Computed values

Fe2AsF3 [P-1, No. 2] was studied in r²SCAN+U, where its volume equals 17.8 Å³ per atom.

Within hybrid DFT (HSE06), CuAu3S2 [R-3m, No. 166] is found to have a calculated least direct gap of 2.70 eV.